{"compound": "La-Pr-Ni-Ru compound LaPrNi₈Ru₂", "space_group": "Pmma", "system": "Hᵢ defect", "method": "DFT (r2SCAN)", "remark": "4f moments left out", "total moment difference M_tot(host) − M_tot(host + one H atom) [Bohr magnetons]": 1.50}